DFT (r2SCAN) run on LaNiAl (space group No. 12) finished: a = 11.40 Å, lattice constant b = 4.348 Å, unit cell dimension c = 5.152 Å, mass per unit volume = 5.955 g cm⁻³, mean nearest-neighbor separation = 2.529 Å, β angle of the conventional unit cell = 101.2 degrees
r2SCAN+D3(BJ) run on carbon dioxide (space group No. 64), under 0.5 GPa finished: a = 5.263 Å, mass per unit volume = 1.828 g cm⁻³, mean nearest-neighbor separation = 1.160 Å; vs measured: CO2 (solid, Pa-3) at ambient pressure: density 1.54 g/cm³ (194.7 K, initial density of shock-experiment sample)
DFT (r2SCAN) run on Na2AlNiO4 (space group No. 10), under 4 GPa (remark: not the ground state) finished: a = 4.900 Å, lattice constant b = 2.920 Å, unit cell dimension c = 5.414 Å, mass per unit volume = 4.378 g cm⁻³, mean nearest-neighbor separation = 1.978 Å, shortest Ni–neighbor distance in the first coordination shell = 1.891 Å
hybrid DFT (HSE06) run on Sr2FeCuO4 (space group No. 12), under 3 GPa finished: a = 15.46 Å, lattice constant b = 3.539 Å, unit cell dimension c = 8.519 Å, mass per unit volume = 5.112 g cm⁻³, mean nearest-neighbor separation = 1.966 Å, shortest O–neighbor distance in the first coordination shell = 1.790 Å